Computed values

Compound	Case	Functional	Angle of its flight from the normal (as the AlF2 comes clear) [degrees]	Kinetic energy of its lateral motion (as the AlF2 comes clear) [eV]	Kinetic energy of its rotation and vibration (as the AlF2 comes clear) [eV]	Kinetic energy of the slab (as the AlF2 comes clear) [eV]	Largest displacement in the slab (as the AlF2 comes clear) [Å]
AlN(0001) surface with F at three-quarter coverage with respect to the top Al layer	recoil ejection of AlF from the surface, kick along the outward normal to the group AlF as a whole with ligands that it shared with its neighbours, which has 3 Al-N, 1 Al-F and 1 F-Al bonds to the surface and whose Al lies 1.69 Å below the highest atom, 1.00 nm² cell at 0 K, one trajectory after a recoil of 13.12 eV	r²SCAN molecular dynamics	26	0.13	1.50	1.15	0.37